| formula | space group | functional | remark | a-axis Drude plasma energy squared [eV²] | squared Drude plasma frequency (ħω_p)² along c [eV²] |
|---|---|---|---|---|---|
| LuNi₄B | No. 191 | PBEsol | not checked against measurements | 8.91 | 25.1 |